{"compound": "cubic YSn₃", "method": "r2SCAN meta-GGA", "remark": "without LO-TO splitting", "highest optical phonon frequency at Γ [cm^-1]": 147}